Calculated properties

Within r²SCAN ΔSCF on r²SCAN+rVV10 geometries, a surface Hf atom (bonded to 5 O and H; 0.9 Å below the adsorbate-free surface's top heavy atom) beside reacted trisilylamine (split into H8NSi3 (on Hf and O) and H (on Hf)) on pristine (001) facet of m-HfO2 (surface concentration Γ = 0.95 nm⁻²) (remark: its lab check passed, but had no case like this; the surface is metastable, as it has a lower form; its calibration, in a metal, may not carry over; other products may be lower; less sure for a transition metal in a compound) is found to have a binding energy E_b of the hafnium 4f7/2 level with respect to the vacuum level of the surface without adsorbates (calibrated to one measured line) of 21.84 eV.